Calculated properties

compound; symmetry; functional; result
Mn3GeS7; P1; r2SCAN+rVV10; "average volume of manganese atoms by Bader partitioning 11.1 Å3; average volume of germanium atoms by Bader partitioning 12.7 Å3; average volume of sulfur atoms by Bader partitioning 25.6 Å3"
α-cobalt dicyanamide; -; DFT (r2SCAN); "electron DOS mass mde 2.6 m₀; effective density of states for electrons at T = 300 K 1e+20 cm⁻³; gap to the next-higher conduction band in the same spin channel 0.09 eV; energy separation to the opposite-spin conduction band minimum 2.83 eV; hole mass 5.8 m₀; density-of-states mass md* for holes 8.8 m₀"
Hg3UF6; P-31m; r2SCAN+rVV10; "U-projected spin moment magnitude from a calculation with spin-orbit coupling 0.81 μ_B; net spin moment with SOC 1.04 μB per formula unit"
Fr3VBr6; R-3c; r2SCAN+U+rVV10; saturation magnetic polarisation Js 0.055 T